mullite-type Bi$_{2}$Al$_{4}$O$_{9}$
functional: SOGGA
calculated widest DOS gap near the Fermi level E$_{F}$: 2.743 eV
calculated highest occupied to lowest unoccupied eigenvalue gap: 2.743 eV

FePd$_{2}$Au (#123), Al$_\text{Fe}$ center, 1 in 8
functional: MS-B86bl
electronic DOS in a window of about ±0.4 eV centered on the Fermi energy: 0.589 states/eV per atom
spin polarization near the Fermi level: -50.82 %
cell spin magnetic moment: 26.33 μB
largest on-site spin moment: 3.267 μB

Ti$_{3}$AlC (#166), Tl$_\text{Al}$ center, 1 in 7
functional: vdW-DF3-opt1
electronic DOS in a window of about ±0.4 eV centered on the Fermi energy: 0.706 states/eV per atom

BaZnIn$_{6}$ (#123), neutral v$_\text{In}$ center (next to 5 In), 32-atom cell
functional: HSE
electronic DOS in a window of about ±0.4 eV centered on the Fermi energy: 0.272 states/eV per atom

NbMo$_{2}$ReTe$_{8}$ (#25), As$_\text{Te}$ center (site 4 of 4), 1 in 32
functional: r²SCAN+rVV10
substitutional energy: 0.8 eV

Y$_{2}$VO$_{5}$ (#15), Sb$_\text{V}$ center, 1 in 4
functional: r²SCAN
substitutional energy: 3.9 eV

SrPd2GeP (I4mm), Li substituting for Pd, 1 in 10
functional: r²SCAN+SOC
electronic DOS in a window of about ±0.4 eV centered on the Fermi energy: 0.412 states/eV per atom

2H-TaS$_{2}$ (#194), Ge$_\text{S}$ center, 1 in 16
functional: rVV10
a: 3.343 Å
unit-cell parameter c: 11.99 Å
average distance from the dopant site to its 3 nearest neighbors: 2.799 Å
volumetric strain based on volume per atom: -2.321 %

Ag13Al2Ga11O26 (P-1), far pair
functional: PBE0
remark: doubtful: it includes the strain energy of another functional's geometry
pairwise interaction energy ΔE$_{int}$ (positive = repulsive): -0.005 eV

PtCu3 (Pm-3m), (311) surface, 4.4 Å film
functional: GGA-PBEsol
electronic DOS in a window of about ±0.2 eV centered on the Fermi energy: 0.453 states/eV per atom

SnC$_{2}$N$_{4}$ (#224)
functional: GGA-PBEsol
V/N: 28 A^3/atom

antifluorite Rb$_{2}$O (#225), neutral H$_\text{i}$ center, 24-atom cell
functional: MS1
remark: doubtful
cell spin magnetic moment: 0.922 μB

BaLa$_{2}$Mn$_{2}$O$_{7}$ (#139)
functional: GGA-PBEsol
electronic DOS in a window of about ±0.4 eV centered on the Fermi energy: 0.185 states/eV per atom
spin polarization near the Fermi level: -8.47 %
largest on-site spin moment: 3.271 μB

MoWS$_{2}$Se$_{2}$ (#10)
functional: rev-vdW-DF2
energy at which optical absorption first reaches 10 per micrometre: 1.833 eV
spectral reflectance at 589 nm: 45.09 %
real part of the complex refractive index at 589 nm: 4.953
extinction coefficient at 589 nm: 0.800
real part of the complex refractive index at 193 nm: 1.606
extinction coefficient at 193 nm: 2.281

Sc$_{2}$BiSbO$_{8}$ (#65)
functional: GGA-PBEsol
bulk modulus B$_{0}$: 171 GPa

SnZnO$_{2}$ (#6), neutral Zn$_\text{i}$ center, 32-atom cell
functional: r²SCAN
maximum host-atom displacement Δr$_{max}$: 0.938 Å

Cu$_{2}$B$_{2}$S$_{3}$Se (#5), Hg$_\text{Cu}$ center, 1 in 8
functional: LDA
remark: doubtful: it includes the strain energy of another functional's geometry
substitutional energy: 2.8 eV

Mn$_{2}$Ni$_{2}$PdCu (#139)
functional: r²SCAN
ρ$_{calc}$: 8.601 g/cc
mean nearest-neighbour distance: 2.542 Å
a: 4.212 Å
unit-cell parameter c: 17.29 Å
mean bond length at the Pd site for 14-fold coordination: 2.719 Å
mean bond length at the Ni site for 14-fold coordination: 2.722 Å

(0001)-oriented Mg$_{3}$V$_{2}$O$_{8}$ surface (#166), 4.6 Å film
functional: LDA
E$_{vac}$ − E$_{CBM}$: 3.7 eV

Ti$_{4}$CoIr$_{3}$As$_{4}$ (#215)
functional: HSE
polycrystalline shear modulus in the Voigt-Reuss-Hill approximation: 81.71 GPa
modulus of elasticity (Hill average): 214.7 GPa
alloy formation enthalpy from the F$\bar{4}$3m parent compounds TiIrAs and TiCoAs: 19.63 meV atom⁻¹
Poisson's ratio (Voigt–Reuss–Hill average): 0.314
longitudinal wave speed c$_{L}$ in a polycrystal: 5.598 km/s
transverse sound velocity v$_{t}$ of the polycrystalline aggregate: 2.914 km/s

CrRh$_{2}$, thin (001)-oriented layer, about 11 Å thick, with Mo for the outermost Cr
functional: HSE
calculated bandgap: 0.0 eV

AlSeI (#12), Cl$_\text{I}$ center, 1 in 12
functional: HSE06+D3(BJ)
calculated widest DOS gap near the Fermi level E$_{F}$: 2.767 eV
calculated highest occupied to lowest unoccupied eigenvalue gap: 2.767 eV

Fe$_{4}$CoNi$_{15}$ (#123)
functional: MS-PBEl
remark: doubtful: it includes the strain energy of another functional's geometry
ΔE$_{f}$: -0.1 eV per atom

ZrCoSi (P4/nmm), Al substituting for Si, 1 in 8
functional: r²SCAN+rVV10
substitutional energy: 1.5 eV